DFT (PBEsol) predicts that V3Ru in Fm-3m has a volume of 12.9 Å^3/atom. PET-OMat-S (machine-learned potential) predicts that Sr2FeCoN4 in Cmc21 has a volume of 14.2 Å^3/atom.